Simulation summary

According to r2SCAN, PtMg2O4 (space group Cmmm, orthorhombic) has a lowest ω_opt(Γ) (< 0 if imaginary) of 156.1 cm^-1.
At the MACE-MPA-0 (machine-learned potential) level, LuSiNO2 (space group Imma, orthorhombic) shows a V/N of 9.5 Å³/atom.